{"formula": "LaPtGeSi2", "sg": "Imm2", "case": "(100)-oriented surface", "xc": "BEEF-vdW, on RPBE's structures", "adsorption energy ΔE_H calculated with the BEEF-vdW functional [eV]": 0.09, "E_ads of CH3 (BEEF-vdW) [eV]": 0.71, "ΔE_H* − ΔE_CH3* (BEEF-vdW) [eV]": -0.61}